First-principles data

| crystal | space group | case | method | result |
|---|---|---|---|---|
| niobium nitride NbN | Fm-3m | - | rSCAN | density of states within about 0.2 eV of the Fermi level 0.470 states/eV per atom |
| TiNbGe2Si2 | F222 | -1% strain applied along the [010] axis | GGA-PBEsol | density of states within about 0.2 eV of the Fermi level 0.269 states/eV per atom; energy relative to the unstrained cell 1.486 meV/atom; uniaxial stress, positive in tension -3.144 GPa |
| Li-Au-Ga-Pb compound Li4Au2GaPb | R3m | biaxially strained by -3% in the (10-10) plane, cell otherwise fixed | GGA-PBE | density of states within about 0.2 eV of the Fermi level 0.274 states/eV per atom; energy relative to the unstrained cell 13.69 meV/atom; mean in-plane stress, positive in tension -4.390 GPa |
| Ta4ZrCN4 | R3m | at 7.5 gigapascals | GGA-PBE | density of states within about 0.2 eV of the Fermi level 0.401 states/eV per atom |